Calculated properties

- ferroelectric sodium nitrite, (100)-oriented surface, t_film = 3.5 Å: GGA-PBEsol ⟨d_NN⟩ 1.518 Å, extent of the slab's atomic coordinates along the surface normal 1.950 Å, minimum nearest-neighbour distance 1.258 Å
- La12AlGaAs2 [I4/mmm]: DFT-LDA (remark: doubtful: it includes the strain energy of another functional's geometry) mixing energy relative to La6GaAs and La6AlAs in the P4/mmm structure 0.334 meV per atom
- NbTa2K3O9 [No. 123], neutral niobium-on-tantalum antisite (Nb_{Ta}), 30-atom host supercell, chemical potentials taken from the elemental phases: GGA-PBEsol E_f 0.70 eV
- RuSc3C4 [No. 71], (100)-oriented surface, t_film = 8.2 Å: GGA-PBEsol ⟨d_NN⟩ 1.846 Å, extent of the slab's atomic coordinates along the surface normal 6.493 Å, minimum nearest-neighbour distance 1.350 Å
- In3AsSb2 [No. 119], (100)-oriented surface, t_film = 4.5 Å: GGA-PBEsol IP 4.81 eV
- PdNiGeSi [Pmn21], (010) surface, 17.2 Å film: GGA-PBE WF 4.70 eV
- MoTiN2 [No. 187], (11-20)-oriented surface, t_film = 5.7 Å: GGA-PBEsol ⟨d_NN⟩ 2.002 Å, extent of the slab's atomic coordinates along the surface normal 4.277 Å, minimum nearest-neighbour distance 1.931 Å
- cadmium germanium diphosphide chalcopyrite, (110)-oriented surface, t_film = 8.1 Å: GGA-PBEsol ⟨d_NN⟩ 2.355 Å, extent of the slab's atomic coordinates along the surface normal 6.984 Å, minimum nearest-neighbour distance 2.233 Å
- GaAgAuCo [No. 99]: GGA-PBEsol lowest optical phonon frequency at Γ (imaginary shown as negative) 88.94 cm^-1
- Mo2P2O [No. 166]: GGA-PBE (remark: doubtful: it includes the strain energy of another functional's geometry) E_f -0.45 eV/atom
- quartz (silicon(IV) oxide) [No. 154], nitrogen replacing oxygen (N_{O}), 1 in every 18 substituted: r²SCAN (remark: doubtful) maximum spin magnetic moment on a single atom 0.581 Bohr magnetons
- Al4NiCu3 [No. 229]: MACE-MPA-0 (machine-learned potential) E_f -0.29 eV/atom
- Pb2Cs2Br3Cl3 [No. 69]: GGA-PBEsol average nearest-neighbor distance around Cl (CN = 2) 2.802 Å
- Si4GeC3 [No. 215], neutral silicon-on-carbon antisite (Si_{C}), 32-atom host supercell, chemical potentials taken from the elemental phases: PET-OMAD-S (machine-learned potential) E_f 0.57 eV
- Al2RhRu, (110)-oriented slab, ca. 10 Å thick, outermost aluminum exchanged for germanium: WC calculated energy band gap 0.00 eV
- TaCd3 [P4/mmm], Ti substituting for Ta, under +0.5% of biaxial strain in the (001) plane, 1 in 8: GGA-PBEsol a-axis lattice constant 4.237 Å, cell length c 4.196 Å, average distance from the impurity site to the 12 nearest atoms 2.980 Å, volume change per atom 0.034 %